Simulation summary

Compound  System  Method  Remark  Result
bare rutile SnO2(110)  ordered monolayer of the phosphonic acid C11H26NO3P (R-PO(OH)2 → RPO3H* + H*, R = 11-aminoundecyl, H* on a surface anion), 2.33 molecules per nm², 1 per cell  rev-vdW-DF2  sensitive to the slab's thickness; protons moved, so the layer isn't quite the equation's product  tail gauche bond count 0 per cell; average number of bonds to the surface 2 per molecule; mean d(O_mol–Sn_surf) 2.07 Å
bare Pt(111) substrate  ordered monolayer of the phosphonic acid C12H24F3O3P (R-PO(OH)2 → RPO3H* + ½ H2, R = 12,12,12-trifluorododecyl), packing density 3.75 molecules/nm², 1 per supercell  rev-vdW-DF2  -  tail gauche bond count 0 per cell; average number of bonds to the surface 2 per molecule; mean d(O_mol–Pt_surf) 2.17 Å
diamond(111), with one H on each top C atom  ordered monolayer of the alkyne C6H10 (C-H* + R-C≡CH → C-CH=CHR*, R = butyl), 4.56 molecules per nm², 1 per cell  rev-vdW-DF2  -  tail gauche bond count 0 per cell; average number of bonds to the surface 1 per molecule; bond length from the molecule's C to the surface's C 1.53 Å
bare Ag(111) substrate  ordered monolayer of the sulfonic acid C10H5F17O3S (R-SO3H → RSO3* + ½ H2, R = 1H,1H,2H,2H-perfluorodecyl), packing density 2.32 molecules/nm², 1 per supercell  rev-vdW-DF2  -  tail gauche bond count 0 per cell; average number of bonds to the surface 2 per molecule; mean d(O_mol–Ag_surf) 2.29 Å
clean AlN(10-10) surface  ordered monolayer of the thiol C11H24OS (R-SH → RS* + H*, R = 11-hydroxyundecyl, H* on a surface anion), packing density 2.59 molecules/nm², 2 per supercell  rev-vdW-DF2  -  tail gauche bond count 0 per cell; average number of bonds to the surface 2 per molecule; mean d(S_mol–Al_surf) 2.49 Å
bare monoclinic HfO2(-111)  ordered monolayer of the carboxylic acid C12H25NO2 (R-COOH → RCOO* + H*, R = 11-aminoundecyl, H* on a surface anion), 4.58 molecules per nm², 2 per cell  rev-vdW-DF2  -  tail gauche bond count 0 per cell; average number of bonds to the surface 1.5 per molecule; mean d(O_mol–Hf_surf) 2.18 Å
clean TiN(100) surface  ordered monolayer of the carboxylic acid C19H38O2 (R-COOH → RCOO* + ½ H2, R = octadecyl), packing density 3.2 molecules/nm², 2 per supercell  rev-vdW-DF2  -  tail gauche bond count 0 per cell; average number of bonds to the surface 2 per molecule; mean d(O_mol–Ti_surf) 2.09 Å